Simulation summary

At the r²SCAN+rVV10 level, C10H12Br7Mo3S8 (P-1) shows a volume of 17 Å³ per atom.